First-principles data

[HSE06] MgPt(BO3)2 (#148): calculated band gap = 4.1 eV
[r2SCAN] Li2PdAs2 (#141): mass density = 5.58 g/cm³, formation energy with respect to competing phases = 63 meV atom⁻¹, cohesive energy per atom = 3.17 eV atom⁻¹, DOS at the Fermi level = 0.20 per eV per atom